## FeIr<sub>2</sub>Ni (100) surface in I-4m2, tetragonal, 7.3 Å film
DFT (PBEsol) results
electronic density of states near the Fermi level (within about 0.2 eV): 1.235 states/eV per atom
DOS spin polarization near E<sub>F</sub>: -12.74 %
maximum local spin moment: 2.950 μB